Calculations on the reaction B-N + HBr → B-Br + H-N of one molecule with one B-N bond in amorphous SiBCN with 8 at.% H (Si₂₈B₂₄N₅₄C₈H₁₀ model) (at one 1.47 Å bond picked for a low product, with the attacked B bonded to 3 N, and the leaving N to 3 B at angles of 96° and 118° to the bond) with r²SCAN+rVV10 (remark: this method missed its lab check on reaction energies; the glass is a bond-switching model; this glass's gap and easiest reactions may be those of defects; the attacked bond doesn't fully break) yield a Δ_rG at 25 °C and gas partial pressures of 1 bar each of -1.30 eV, a Δ_rG at 400 °C and gas partial pressures of 1 bar each of -0.68 eV and a Δ_rG at 900 °C and gas partial pressures of 1 bar each of 0.12 eV. Calculations on the reaction Si-O + HCl → Si-Cl + H-O of one molecule with one Si-O bond in SiO₂ (amorphous, densified) (at one 1.65 Å bond picked for a low transition state, with the attacked Si bonded to 4 O, and the leaving O to 2 Si at an angle of 116° to the bond) with r²SCAN+rVV10 (remark: this method missed its lab check on reaction energies; the glass is a bond-switching model) yield a Δ_rG at 25 °C and gas partial pressures of 1 bar each of 0.94 eV, a Δ_rG at 400 °C and gas partial pressures of 1 bar each of 1.50 eV and a Δ_rG at 900 °C and gas partial pressures of 1 bar each of 2.20 eV. Calculations on the reaction Zn-O + HCl → Zn-Cl + H-O of one molecule with one Zn-O bond in amorphous ZnSnO3 (at one 2 Å bond picked for a low transition state and for a low product, with the attacked Zn bonded to 4 O, and the leaving O to 1 Zn and 2 Sn at angles of 102° and 117° to the bond) with r²SCAN+rVV10 (remark: this method missed its lab check on reaction energies; a learned potential made the glass; other bonds change too; the search is unsure in glasses with a metal; the molecule falls apart with no barrier; includes a lasting rearrangement of the glass) yield a Δ_rG at 25 °C and gas partial pressures of 1 bar each of 0.00 eV, a Δ_rG at 400 °C and gas partial pressures of 1 bar each of 0.60 eV and a Δ_rG at 900 °C and gas partial pressures of 1 bar each of 1.38 eV. Calculations on the reaction S-S + H2 → S-H + H-S of one molecule with one S-S bond in amorphous GeS₂ network (at one 2.05 Å bond picked for a low transition state and as typical, with the attacked S bonded to 1 S and 1 Ge, and the leaving S to 1 S and 1 Ge at an angle of 100° to the bond) with r²SCAN+rVV10 (remark: this method missed its lab check on reaction energies; a learned potential made the glass; includes a lasting rearrangement of the glass) yield a Δ_rG at 25 °C and gas partial pressures of 1 bar each of -0.02 eV, a Δ_rG at 400 °C and gas partial pressures of 1 bar each of 0.40 eV and a Δ_rG at 900 °C and gas partial pressures of 1 bar each of 0.95 eV. With r²SCAN+rVV10, we obtain for the reaction Al-O + HCl → Al-Cl + H-O of one molecule with one Al-O bond in amorphous Zr₂Al₂O₇ network (at one 1.74 Å bond picked for a low transition state, with the attacked Al bonded to 4 O, and the leaving O to 2 Al and 1 Zr at angles of 115° and 129° to the bond) (remark: this method missed its lab check on reaction energies; a learned potential made the glass; other bonds change too; the search is unsure in glasses with a metal; the molecule splits at another bond first; the attacked bond doesn't fully break) a Δ_rG at 25 °C and gas partial pressures of 1 bar each of 0.58 eV, a Δ_rG at 400 °C and gas partial pressures of 1 bar each of 1.20 eV and a Δ_rG at 900 °C and gas partial pressures of 1 bar each of 2.01 eV. Calculations on the reaction Si-C + H2S → Si-SH + H-C of one molecule with one Si-C bond in carbon-bridged OSG (SiCOH) with bridging CH₂:O = 1:3 (model Si₃₂C₁₆O₄₈H₃₂) (at one 1.9 Å bond picked for a low product, with the attacked Si bonded to 1 O and 3 C, and the leaving C to 2 H and 2 Si at angles of 108°, 109° and 117° to the bond) with r²SCAN+rVV10 (remark: this method missed its lab check on reaction energies; the glass is a bond-switching model) yield a Δ_rG at 25 °C and gas partial pressures of 1 bar each of -0.05 eV, a Δ_rG at 400 °C and gas partial pressures of 1 bar each of 0.52 eV and a Δ_rG at 900 °C and gas partial pressures of 1 bar each of 1.23 eV. With r²SCAN+rVV10, we obtain for the reaction Ta-O + H2S → Ta-SH + H-O of one molecule with one Ta-O bond in amorphous Ta₂O₅ network (at one 2.01 Å bond picked for a low transition state, with the attacked Ta bonded to 5 O, and the leaving O to 3 Ta at angles of 100° and 141° to the bond) (remark: this method missed its lab check on reaction energies; a learned potential made the glass; the search is unsure in glasses with a metal; the attacked bond doesn't fully break; the product is barely a minimum) a Δ_rG at 25 °C and gas partial pressures of 1 bar each of 1.28 eV, a Δ_rG at 400 °C and gas partial pressures of 1 bar each of 1.94 eV and a Δ_rG at 900 °C and gas partial pressures of 1 bar each of 2.77 eV. With r²SCAN+rVV10, we obtain for the reaction Ge-Se + H2O → Ge-OH + H-Se of one molecule with one Ge-Se bond in amorphous GeSe (at one 2.52 Å bond picked for a low transition state, with the attacked Ge bonded to 3 Se, and the leaving Se to 2 Ge at an angle of 89° to the bond) (remark: this method missed its lab check on reaction energies; a learned potential made the glass; the attacked bond doesn't fully break) a Δ_rG at 25 °C and gas partial pressures of 1 bar each of 0.68 eV, a Δ_rG at 400 °C and gas partial pressures of 1 bar each of 1.25 eV and a Δ_rG at 900 °C and gas partial pressures of 1 bar each of 1.95 eV. Calculations on the reaction Si-CH3 + H2S → Si-SH + CH4 of one molecule with one Si-CH3 bond in Si₄₀C₄₄H₆₀ model of a-SiC:H at 42 at% H (at one 1.86 Å bond picked as typical, with the attacked Si bonded to 4 C, and the leaving C to 3 H and 1 Si at angles of 107°, 113° and 114° to the bond) with r²SCAN+rVV10 (remark: this method missed its lab check on reaction energies; the glass is a bond-switching model) yield a change in Gibbs free energy for reaction plus byproduct release to the gas at 1 bar per gaseous species and 25 °C of -0.75 eV, a change in Gibbs free energy for reaction plus byproduct release to the gas at 1 bar per gaseous species and 400 °C of -0.69 eV and a change in Gibbs free energy for reaction plus byproduct release to the gas at 1 bar per gaseous species and 900 °C of -0.60 eV. Calculations on the reaction Si-O + H2 → Si-H + H-O of one molecule with one Si-O bond in amorphous Hf₂Si₂O₅N₂ network (at one 1.63 Å bond picked as typical, with the attacked Si bonded to 1 O and 3 N, and the leaving O to 2 Si at an angle of 132° to the bond) with r²SCAN+rVV10 (remark: this method missed its lab check on reaction energies; a learned potential made the glass; the search is unsure in glasses with a metal; the attacked bond doesn't fully break) yield a Δ_rG at 25 °C and gas partial pressures of 1 bar each of 2.31 eV, a Δ_rG at 400 °C and gas partial pressures of 1 bar each of 2.82 eV and a Δ_rG at 900 °C and gas partial pressures of 1 bar each of 3.52 eV. With r²SCAN+rVV10, we obtain for the reaction Se-Se + HBr → Se-Br + H-Se of one molecule with one Se-Se bond in amorphous GeSe₂ network (at one 2.34 Å bond picked as typical, with the attacked Se bonded to 1 Se and 1 Ge, and the leaving Se to 1 Se and 1 Ge at an angle of 102° to the bond) (remark: this method missed its lab check on reaction energies; a learned potential made the glass; the attacked bond doesn't fully break) a Δ_rG at 25 °C and gas partial pressures of 1 bar each of 0.83 eV, a Δ_rG at 400 °C and gas partial pressures of 1 bar each of 1.36 eV and a Δ_rG at 900 °C and gas partial pressures of 1 bar each of 2.04 eV. Calculations on the reaction W-O + H2S → W-SH + H-O of one molecule with one W-O bond in amorphous WO₃ network (at one 1.93 Å bond picked as typical, with the attacked W bonded to 6 O, and the leaving O to 2 W at an angle of 109° to the bond) with r²SCAN+rVV10 (remark: this method missed its lab check on reaction energies; a learned potential made the glass; its cells are open ones, with large voids; the search is unsure in glasses with a metal; the attacked bond doesn't fully break) yield a Δ_rG at 25 °C and gas partial pressures of 1 bar each of 0.69 eV, a Δ_rG at 400 °C and gas partial pressures of 1 bar each of 1.33 eV and a Δ_rG at 900 °C and gas partial pressures of 1 bar each of 2.13 eV. Calculations on the reaction In-O + H2S → In-SH + H-O of one molecule with one In-O bond in amorphous In₂O₃ network (at one 2.15 Å bond picked as typical, with the attacked In bonded to 6 O, and the leaving O to 3 In at angles of 90° and 119° to the bond) with r²SCAN+rVV10 (remark: this method missed its lab check on reaction energies; a learned potential made the glass; other bonds change too; the search is unsure in glasses with a metal; the molecule falls apart with no barrier) yield a Δ_rG at 25 °C and gas partial pressures of 1 bar each of 2.31 eV, a Δ_rG at 400 °C and gas partial pressures of 1 bar each of 3.01 eV and a Δ_rG at 900 °C and gas partial pressures of 1 bar each of 3.91 eV.